First-principles data

At the PET-OMAD-S (machine-learned potential) level, Ga5N2As2Sb (space group R3m, no. 160) shows a bulk elastic modulus of 78 GPa. At the SevenNet-0 (machine-learned potential) level, Na3La3S3Te2Se (space group Cm) shows a bulk elastic modulus of 30 GPa.